DFT results

Formula, Space group, System, Method, Remark, Formation enthalpy [eV]
Si2CGe, P3m1, "neutral Ge vacancy, 36-atom cell, from the pure elements", LDA, doubtful: it includes the strain energy of another functional's geometry, -0.8